We ran LAK ΔSCF on r²SCAN geometries on an O atom (neighbours Ga at 1.89 Å (which has 6 O), In at 2.11 Å (5 O), In at 2.26 Å (4 O); 2.88 Å from the defect) at an O vacancy (charge 0; the missing O was bonded to 2 In and 1 Ga; nearest metals Ga at 1.7 Å, In at 1.9 Å, In at 2.7 Å, In at 3.5 Å and In at 3.6 Å) in glassy InGaZnO4 (remark: not checked against measurements; a learned potential made the glass) and found that its O 1s BE shift vs. mean O BE of the defect-free film is -1.24 eV.